DFT results

When Nb at the bcc Mo Σ5 (210)[001] symmetric tilt GB (1 solute atom per 0.89 nm²) is calculated with RPBE (remark: only its sign in r2SCAN was checked against measurements), the Rice-Wang change in the work of separation per solute atom (negative if embrittling) (solute left where the cleavage finds it) is 0.07 eV.